Simulation summary

r2SCAN run on BrNSr2 (space group R-3m) finished: computed Kane energy E_P of the lowest direct interband transition = 0.51 eV
r2SCAN+rVV10 run on BrClPdS (space group P-1) finished: computed Kane energy E_P of the lowest direct interband transition = 0.24 eV
r2SCAN+rVV10 run on HgNa4P2 (space group R-3m) finished: computed Kane energy E_P of the lowest direct interband transition = 0.00 eV
r2SCAN+rVV10 run on AgLi3S2 (space group Ibam), gap: HSE06, wavelength: 589, thickness: 500 finished: computed Kane energy E_P of the lowest direct interband transition = 0.47 eV